Calculated properties

Calculations on FMgO2Sb (P21/m) (-2% uniaxial strain along [001]) with HSE06 yield a computed band gap Eg of 4.4 eV.

Calculations on B2CMg2 (C2/m) with r²SCAN yield a ΔHf of 0.3 eV atom⁻¹.